First-principles data

With GGA-PBEsol, we obtain for C_{i}^0 in trigonal zirconium nitride (Zr2N) (P-3m1, no. 164) (27-atom supercell, N-rich conditions) a ΔEf of -2.17 eV.
Calculations on the (100) surface of α-V2O5 (Pmmn) (5.3 Å film) with HSE yield an E_vac − E_CBM of 5.27 eV. In the lab, V2O5 (Pmmn) shows an electron affinity of 6.46 eV.